{"formula": "Sr2ScNbO6", "sg": "P21/c", "case": "(010) surface, 8.5 Å film", "xc": "rev-vdW-DF2", "remark": "doubtful: it includes the strain energy of another functional's geometry", "surface energy [J m-2]": 1.42}
{"formula": "Ti3AlC", "sg": "Pm-3m", "case": "Pb substituting for Al, 1 in 8", "xc": "PBEsol", "electronic density of states near the Fermi level (within about 0.4 eV) [states/eV per atom]": 0.701}
{"formula": "(100) Ti8Si surface", "sg": "I4/mmm", "case": "8.6 Å film", "xc": "N12", "remark": "doubtful: it includes the strain energy of another functional's geometry", "surface energy [J m-2]": 2.23}
{"formula": "C2SiGe5", "sg": "Pm", "xc": "MACE-MPA-0 (machine-learned potential)", "remark": "doubtful: it relaxed to a cell whose proportions differ from the given one's by over 8%", "mixing energy relative to CSi3 and CGe3 in the Pmmn structure [meV atom⁻¹]": 8.150}
{"formula": "(11-20) Li2Ba2SbBi surface", "sg": "P-6m2", "case": "7.4 Å film", "xc": "PET-OMat-S (machine-learned potential)", "surface energy [J m-2]": 0.58}
{"formula": "AlSnS2", "sg": "R-3m", "xc": "BLYP", "electronic density of states near the Fermi level (within about 0.2 eV) [states/eV per atom]": 0.175, "mean carrier speed at the Fermi energy [10⁵ m/s]": 8.558}
{"formula": "LiMoOsAl", "sg": "F-43m", "case": "Cd substituting for Al, 1 in 8", "xc": "r2SCAN+SOC", "electronic density of states near the Fermi level (within about 0.4 eV) [states/eV per atom]": 0.309}
{"formula": "NbRu2Al", "sg": "Fm-3m", "case": "Mg substituting for Al, 1 in 8", "xc": "PBEsol", "substitutional energy [eV]": 1.59}
{"formula": "Mg2ScPd2", "sg": "P-3m1", "xc": "rev-vdW-DF2", "remark": "doubtful: it includes the strain energy of another functional's geometry", "heat of formation [eV/atom]": -0.62}
{"formula": "(10-10) BaMg2FeH8 surface", "sg": "P-3m1", "case": "7.8 Å film", "xc": "HISS", "remark": "doubtful: it includes the strain energy of another functional's geometry", "surface energy [J m-2]": 0.48}
{"formula": "TiAl2", "sg": "I41/amd", "case": "Ni substituting for Al (next to 8 Al and 4 Ti), 1 in 16", "xc": "r2SCAN", "electronic density of states near the Fermi level (within about 0.4 eV) [states/eV per atom]": 0.453}
{"formula": "BiSb2GaTe6", "sg": "P1", "case": "As substituting for Te (site 2 of 6), 1 in 18", "xc": "SevenNet-l3i5 (machine-learned potential)", "remark": "doubtful: it includes the strain energy of another functional's geometry", "substitutional energy [eV]": 0.41}
{"formula": "CsRbHOCl", "sg": "Cm", "xc": "HSEsol", "theoretical VBM–CBM gap [eV]": 4.60}
{"formula": "La2ScZrAs4", "sg": "P2/m", "case": "neutral Sc vacancy, 32-atom cell, from the pure elements", "xc": "r2SCAN", "formation energy [eV]": 4.83}
{"formula": "Mg2Co2Ge", "sg": "C2/m", "xc": "PBEsol", "electronic density of states near the Fermi level (within about 0.4 eV) [states/eV per atom]": 0.646, "max. atomic spin moment ms [μ_B]": 0.000}
{"formula": "Na5PuO6", "sg": "C2/m", "xc": "PBEsol", "theoretical largest gap near EF [eV]": 1.062, "theoretical HOMO-LUMO gap [eV]": 1.062}
{"formula": "Zn2Sn2P3Sb", "sg": "P1", "xc": "PBEsol", "cell volume per atom [A^3/atom]": 24.2}
{"formula": "HfZr4Zn3", "sg": "P4/mmm", "xc": "r2SCAN+SOC", "electronic density of states near the Fermi level (within about 0.4 eV) [states/eV per atom]": 0.742}
{"formula": "(001) TiSiO4 surface", "sg": "P-421m", "case": "5.7 Å film", "xc": "rigid-ion Morse (force field)", "surface energy [J m-2]": 0.98}
{"formula": "(110) Y2RhPd surface", "sg": "Fm-3m", "case": "4.8 Å film", "xc": "mBEEF", "remark": "doubtful", "electron work function [eV]": 3.13}
{"formula": "MgZnSe2", "sg": "Cm", "case": "neutral Se-site vacancy (site 5 of 8), 32-atom cell, from the pure elements", "xc": "PET-OMat-S (machine-learned potential)", "formation energy [eV]": 3.40}
{"formula": "(110) In2PBi surface", "sg": "I-42d", "case": "8.9 Å film", "xc": "HSE06", "theoretical minimum direct band gap [eV]": 1.205}
{"formula": "(100) MgPt2Ni surface", "sg": "I4/mmm", "case": "5.9 Å film", "xc": "PBEsol", "theoretical VBM–CBM gap [eV]": 0.00}
{"formula": "AgCrO3F", "sg": "C2/m", "case": "P substituting for O (1-fold site), 1 in 12", "xc": "HSE06+D3(BJ)", "remark": "doubtful", "theoretical largest gap near EF [eV]": 1.358}
{"formula": "ZrRhGe", "sg": "Pnma", "case": "(010) surface, 4.0 Å film", "xc": "r2SCAN", "surface energy [J m-2]": 2.00}
{"formula": "Ru5Ni2Al7", "sg": "P4/mmm", "case": "Co substituting for Ru (next to 8 Al, 2 Ni and 4 Ru), 20% Co", "xc": "PBEsol", "unit-cell parameter a [Å]": 2.953, "c-axis length [Å]": 20.15, "average of the 14 shortest interatomic distances from the doping site [Å]": 2.651, "relative change in mean atomic volume [%]": -2.054}
{"formula": "Ti2TaRh3", "sg": "P4/mmm", "xc": "PBEsol", "B0 [GPa]": 229}
{"formula": "HfGeO4", "sg": "I41/amd", "xc": "OFR2", "heat of formation [eV/atom]": -2.69}
{"formula": "Ru4Pt", "sg": "P63/mmc", "xc": "OFR2", "electronic density of states near the Fermi level (within about 0.4 eV) [states/eV per atom]": 0.951}
{"formula": "(10-10) Mg2Si surface", "sg": "P-62m", "case": "12.2 Å film", "xc": "rev-vdW-DF2", "electron work function [eV]": 3.82}
{"formula": "GaAlCl4", "sg": "P21/c", "case": "O substituting for Cl (site 2 of 4), 1 in 16", "xc": "LDA", "remark": "doubtful: it includes the strain energy of another functional's geometry", "substitutional energy [eV]": -0.19}
{"formula": "(110) AgCu5Zn4 surface", "sg": "P4/mmm", "case": "4.2 Å film", "xc": "GAM", "remark": "doubtful: the cells may differ in a second way, such as a distortion that only some of them made, so their differences needn't come from the stated change", "electronic density of states near the Fermi level (within about 0.2 eV) [states/eV per atom]": 0.454}